First-principles data

Crystal & Case & Method & Remark & Result \\
\hline
α-cristobalite SiO2(101) with 4.9 F per nm² & C atom (bonded to 3 H and N; one of 4 alike) of intact adsorbed SiMe2(NMe2)2, coverage 0.61 per nm² & r2SCAN+rVV10 & - & bond length C-H 1.09 Å; bond length C-N 1.49 Å; height above the adsorbate-free surface's top heavy atom 1.1 Å \\
clean β-Si3N4(0001) surface & C atom (in CHO; bonded to H and O, and to N of the surface) of reacted HCOOH (split into OH (on Si) and CHO (on N and Si)), coverage 0.67 per nm² & r2SCAN+rVV10 & the surface is metastable, as it has a lower form; other products may be lower & bond length C-H 1.09 Å; bond length C-O 1.28 Å; bond length C-N (to the surface) 1.32 Å; height above the adsorbate-free surface's top heavy atom 0.9 Å \\
Ge(100)-(2×1) slab with one SH at the same end of every dimer in a row and one H at the opposite end & C atom (in C2H6Al; bonded to 3 H and Al; one of 2 alike) of the adsorbed product of the step S-H* + AlMe3 → S-AlMe2* + CH4, coverage 0.78 per nm² & r2SCAN+rVV10 & the product may have lower forms & bond length C-H 1.09 Å; bond length C-Al 1.95 Å; height above the adsorbate-free surface's top heavy atom 2.6 Å \\
hydroxylated α-Al2O3(0001) (15.3 bridging OH/nm²) & C atom (in C6H14O3V; bonded to H, O and 2 C; one of 2 alike) of the adsorbed product of the step O-H* + VO(OiPr)3 → O-VO(OiPr)2* + iPrOH, coverage 0.73 per nm² & r2SCAN+rVV10 & the product may have lower forms & bond length C-H 1.10 Å; bond length C-O 1.43 Å; bond length C-C 1.52 Å; height above the adsorbate-free surface's top heavy atom 3.5 Å \\